DFT results

Formula & Space group & Case & Method & Remark & Result \\
\hline
gas-phase ion-pair formation e⁻ + CH2=CMeCOOMe → CH3C(CH2)C(O)OCH2⁺ + H⁻ + e⁻ & - & parent molecule: methyl methacrylate & r2SCAN-D4//ωB97X-D3(BJ) & not checked against measurements & thermodynamic threshold energy at 0 K 10.45 eV \\
zinc telluride & - & Hf$_{Zn}$ & HSE06 & - & nearest-neighbour Hf–Te distance, charge state +1 2.74 Å; displacement of Hf from the lattice site in charge state +1 0.07 Å; nearest-neighbour Hf–Te distance, charge state 0 2.76 Å; displacement of Hf from the lattice site in charge state 0 0.00 Å; nearest-neighbour Hf–Zn distance, charge state -1 2.67 Å; displacement of Hf from the lattice site in charge state -1 0.31 Å \\
shorted metal-ferroelectric-metal structure of Pca2_1 Hf$_{0.5}$Zr$_{0.5}$O$_{2}$(001) with Mo(110) as top and bottom electrodes & - & abrupt single-domain model, ordered alloy of 8 cation layers, bcc Mo coherently strained to the film, cubic fluorite as the polarization reference, full Al substitution of the terminal cations and 1/2 O vacancies per terminal cation at the top interface, polarized upward & LDA on r2SCAN+rVV10 geometries & the same calculation in HSE06 missed its lab check & conduction-band offset from the electrode Fermi level (P away from the interface) 1.26 eV; electron injection barrier at the electrode to which the polarization points 0.72 eV; hole SBH at the interface on the tail side of the polarization vector 2.71 eV; p-type Schottky barrier with polarisation pointing towards the interface 3.25 eV \\
cubic BAs & F-43m & Fe on B's site, neutral, 1 unpaired electron & HSE06 (partly with r2SCAN force constants) + T-matrix and Boltzmann transport & the same calculation in r2SCAN missed its lab check; leaves out scattering by the defect's spin or reorientation; rough, as it's largely extrapolated to long waves; rough, as its spin state depends on the k-points & κ$_{ph}$ (T = 300 K, n$_{def}$ = 1 × 10²¹ cm⁻³) 11.9 W m-1 K-1 \\
a-SiO$_{2}$ (4.1 OH/nm²) & - & reaction O-[C3H9Si]* + MoOCl4 → O-MoCl4(O[C3H9Si])* at a full inhibitor layer of (dimethylamino)trimethylsilane (bound by SiMe3(NMe2) + H* → SiC3H9* + C2H7N; 2.8 per nm²), in-plane cell area 1.45 nm² & r2SCAN+rVV10 & not checked against measurements; one patch of a glass that a learned potential made; the slab has a lower form & apparent activation energy relative to the separated reactants 1.44 eV; activation energy from the adsorbed state 1.94 eV; ΔE$_{r}$ for forming the adsorbed products from the non-interacting reactants -0.03 eV \\
amorphous phase of In-Ga-Zn-O with 1:1:4 cation stoichiometry & - & O atom (bonded to 1 In, 1 Ga and 2 Zn; 2.85 Å from the defect) at an O vacancy holding one H (charge +1; as H on metal; the missing O was bonded to 1 Ga and 2 Zn; nearest metals Ga at 1.7 Å, Zn at 1.9 Å, Zn at 2.9 Å, Ga at 3.4 Å and Zn at 3.4 Å) & r2SCAN & not checked against measurements; a learned potential made the glass; without the cell's charged background, about 0.2 eV higher per unit of positive charge; with the core hole its sign may differ & initial-state chemical shift of the O 1s binding energy from its mean in the defect-free film 0.53 eV; initial-state contribution to the O 1s binding energy shift, referenced to the same atom with no defect present 0.04 eV \\
an isolated pair of neutral Sc and Nb atoms & - & lowest electronic state found, spin-unrestricted & scalar-relativistic MP2 & unlike r2SCAN's & 2M_S at R = 1.8 Å 2 \\
a-Al$_{2}$O$_{3}$ (7.2 OH/nm²) & - & surface O atom (bonded to 3 Al; accepting an H bond from O; 2.9 Å below the adsorbate-free surface's top heavy atom) beside intact adsorbed AlHMe2, surface concentration Γ = 0.90 nm⁻² & r2SCAN on r2SCAN+rVV10 geometries & one small patch, and a learned potential made the glass; the surface is metastable, as it has a lower form; a bond of the surface opens & ground-state QTAIM charge of O -1.64 e; final-state partial charge on O from Bader analysis, including the charge of the core hole -0.94 e \\